Simulation summary

- AgCsO (No. 63): PBEsol calculated bandgap 1.43 eV
- ordered SrZr0.5Ti0.5O3 (No. 87): CHGNet 0.3.0 (machine-learned potential) volume per atom 13.3 A^3/atom
- Co3Mn (No. 221): LAK (remark: not the ground state; doubtful) average DOS within approximately ±0.2 eV of the Fermi level 1.826 states/eV per atom, average vF 2.325 10⁵ m/s
- Se (selenium) (No. 12), at 0.5 GPa: PBE+D3 (remark: doubtful) average DOS within approximately ±0.2 eV of the Fermi level 0.256 states/eV per atom
- CHfNNb (No. 160): PBEsol average DOS within approximately ±0.2 eV of the Fermi level 0.326 states/eV per atom, average vF 6.881 10⁵ m/s, orientationally averaged unscreened plasma frequency 6.474 eV, free-carrier plasma energy in the ab plane 7.055 eV, c-axis Drude plasma frequency 5.118 eV, mean ρ0 × λ over crystal directions 9.075 10⁻¹⁶ Ω m²
- monoclinic rubidium molybdate, +1.5% uniaxial strain along [100]: PBEsol unit-cell edge length a 12.94 Å, length of lattice vector b 6.167 Å, cell parameter along the c axis 7.803 Å, D_calc 3.930 g/cm³, nearest-neighbor distance averaged over all atoms 2.071 Å, shortest Rb–neighbor distance in the first coordination shell 2.805 Å; vs expt.: unstrained Rb2MoO4 (I, monoclinic, C2/m): density = 3.877 g/cm³ (X-ray powder diffraction)
- cubic CsPbBr3 (Pm-3m): PBEsol calculated minimum direct band gap 1.380 eV
- GeSi5 (No. 156), +2% uniaxial strain along [0001], other dimensions held: Tersoff (force field) strain energy 4.614 meV/atom, σ (uniaxial, tension positive) 3.574 GPa